Simulation summary

Nb3WO8 (Cmmm) (+0.75% biaxial strain in the (100) plane) was studied in r2SCAN meta-GGA, where its density of states within about 0.4 eV of the Fermi level equals 0.412 states/eV per atom, its energy relative to the unstrained cell equals 2.219 meV/atom and its mean in-plane stress, positive in tension equals 4.398 GPa.
ordered W₀.₅Mo₀.₅N (P3m1, No. 156) (+2.4% biaxial strain parallel to (0001)) was studied in r2SCAN meta-GGA, where its density of states within about 0.4 eV of the Fermi level equals 0.708 states/eV per atom.
Within DFT-LDA, SiSn (Cm) (+3% biaxial strain in the (001) plane) is found to have a density of states within about 0.4 eV of the Fermi level of 0.428 states/eV per atom.
Within DFT (PBE), ZrSi₅C₅Sn (Cm, No. 8) is found to have a density of states within about 0.4 eV of the Fermi level of 0.226 states/eV per atom.
MnFe₂Pt₃Ni₆ (Pmm2, No. 25) (+2.4% biaxial strain parallel to (100)) was studied in DFT (PBEsol), where its density of states within about 0.4 eV of the Fermi level equals 0.799 states/eV per atom, its spin polarisation near the Fermi level equals -36.23 %, its largest spin moment on one atom equals 3.418 μB, its energy relative to the unstrained cell equals 11.01 meV/atom and its mean in-plane stress, positive in tension equals 6.063 GPa.
Zr₃TiNb₂N₆ (Pm, No. 6) (+3% [100] uniaxial strain) was studied in DFT (PBEsol), where its density of states within about 0.4 eV of the Fermi level equals 0.386 states/eV per atom.
RuCo3Si8 (R-3m) was studied in r2SCAN meta-GGA, where its density of states within about 0.4 eV of the Fermi level equals 0.321 states/eV per atom.
Within r2SCAN meta-GGA, Fe₇Co₆Ni (P2/m, No. 10) (-1% biaxial strain parallel to (001)) is found to have a density of states within about 0.4 eV of the Fermi level of 0.531 states/eV per atom, a spin polarisation near the Fermi level of -50.92 % and a largest spin moment on one atom of 3.088 μB.
Ti₅NbN₆ (C2/m, No. 12) (+3% biaxial strain parallel to (001)) was studied in r2SCAN meta-GGA, where its density of states within about 0.4 eV of the Fermi level equals 0.431 states/eV per atom.
Within optB88-vdW, Hf₂Ta₃MoC₆ (Cm, No. 8) is found to have a density of states within about 0.4 eV of the Fermi level of 0.322 states/eV per atom.
ordered NbS₀.₅Se₁.₅ (P6̄m2, No. 187) (+1% biaxial strain parallel to (0001)) was studied in RPBE (remark: doubtful), where its density of states within about 0.4 eV of the Fermi level equals 0.714 states/eV per atom.
Within rev-vdW-DF2, W₃PtS₈ (P6̄m2, No. 187) is found to have a density of states within about 0.4 eV of the Fermi level of 0.248 states/eV per atom.
TiVO₄ (Pc, No. 7) (-2.25% [010] uniaxial strain) was studied in DFT (PBEsol), where its density of states within about 0.4 eV of the Fermi level equals 0.377 states/eV per atom, its spin polarisation near the Fermi level equals 82.84 %, its largest spin moment on one atom equals 0.715 μB, its energy relative to the unstrained cell equals 2.212 meV/atom and its uniaxial stress, positive in tension equals -3.045 GPa.
Hf3Zr2TiN6 (C2/m) (+1.2% uniaxial strain along [001]) was studied in r2SCAN meta-GGA, where its density of states within about 0.4 eV of the Fermi level equals 0.323 states/eV per atom, its energy relative to the unstrained cell equals 1.604 meV/atom and its uniaxial stress, positive in tension equals 4.221 GPa.
In₂Al₄N₅Sb (P3m1, No. 156) (-2% biaxial strain parallel to (0001)) was studied in rev-vdW-DF2, where its density of states within about 0.4 eV of the Fermi level equals 0.110 states/eV per atom, its energy relative to the unstrained cell equals 11.89 meV/atom and its mean in-plane stress, positive in tension equals -6.690 GPa.
Within DFT (PBE), WTiV₂O₈ (C2/m, No. 12) (+3% [100] uniaxial strain) is found to have a density of states within about 0.4 eV of the Fermi level of 0.507 states/eV per atom, a spin polarisation near the Fermi level of 72.38 %, a largest spin moment on one atom of 1.504 μB, an energy relative to the unstrained cell of 4.320 meV/atom and a uniaxial stress, positive in tension of 4.627 GPa.
Within DFT-LDA, Cu3PS4 (P21) is found to have a density of states within about 0.4 eV of the Fermi level of 0.465 states/eV per atom.
VO₂ (I4/m, No. 87) (spin-polarized, FM) was studied in DFT (PBE) (remark: doubtful: the average over energy may be far from the value at the Fermi level itself, and can even change the other way), where its density of states within about 0.4 eV of the Fermi level equals 0.488 states/eV per atom and its spin polarisation near the Fermi level equals 93.16 %.
Nb₅N₆ (P6₃/mcm, No. 193) (-1.5% biaxial (101̄0) strain at constant perpendicular cell length) was studied in DFT (PBE), where its density of states within about 0.4 eV of the Fermi level equals 0.285 states/eV per atom, its energy relative to the unstrained cell equals 11.01 meV/atom and its mean in-plane stress, positive in tension equals -10.54 GPa.
Within DFT (PBE), KYCu10 (P6/mmm) is found to have a density of states within about 0.4 eV of the Fermi level of 0.410 states/eV per atom.
CuAl₅ (P3̄m1, No. 164) (-4.5% uniaxial deformation along [0001], cell otherwise fixed) was studied in DFT (PBEsol), where its density of states within about 0.4 eV of the Fermi level equals 0.344 states/eV per atom, its energy relative to the unstrained cell equals 14.37 meV/atom and its uniaxial stress, positive in tension equals -6.420 GPa.
Within DFT-LDA, CoNiSi4 (C2/m) (-2.4% biaxial strain in the (001) plane) is found to have a density of states within about 0.4 eV of the Fermi level of 0.177 states/eV per atom.
HfMo2VO8 (P-4m2) was studied in r2SCAN meta-GGA, where its density of states within about 0.4 eV of the Fermi level equals 0.431 states/eV per atom, its spin polarisation near the Fermi level equals 28.40 % and its largest spin moment on one atom equals 1.685 μB.
Within DFT (PBE), HfZrW₃Ti₃Si₈ (Pmm2, No. 25) (-1.2% biaxial strain parallel to (001)) is found to have a density of states within about 0.4 eV of the Fermi level of 0.567 states/eV per atom and a mean in-plane stress, positive in tension of -3.135 GPa.
Within r2SCAN meta-GGA, Nb₂IrCo (P4/mmm, No. 123) is found to have a density of states within about 0.4 eV of the Fermi level of 0.962 states/eV per atom.
HfTaSi₂ (Pmm2, No. 25) (at 2.5 gigapascals) was studied in DFT (PBEsol), where its density of states within about 0.4 eV of the Fermi level equals 0.447 states/eV per atom.
HfWTi2O8 (Cm) was studied in DFT (PBEsol), where its density of states within about 0.4 eV of the Fermi level equals 0.337 states/eV per atom.
orthorhombic TiNiSi (Pnma, No. 62) was studied in DFT (PBEsol), where its density of states within about 0.4 eV of the Fermi level equals 0.528 states/eV per atom.
Within PBE+D3(BJ), TaPI (P6̄m2, No. 187) (P6̄m2 site ordering, fraction of unlike pairs = 30%) is found to have a density of states within about 0.4 eV of the Fermi level of 0.598 states/eV per atom.
Within DFT (PBEsol), HfTaN (Pm) is found to have a density of states within about 0.4 eV of the Fermi level of 0.370 states/eV per atom.
LiMg₁₄Ti (Amm2, No. 38) was studied in DFT (PBE), where its density of states within about 0.4 eV of the Fermi level equals 0.564 states/eV per atom, its spin polarisation near the Fermi level equals 4.24 % and its largest spin moment on one atom equals 0.693 μB.
Within RPBE, CuFe₅Se₆ (P3̄m1, No. 164) is found to have a density of states within about 0.4 eV of the Fermi level of 0.929 states/eV per atom, a spin polarisation near the Fermi level of -16.77 % and a largest spin moment on one atom of 2.241 μB.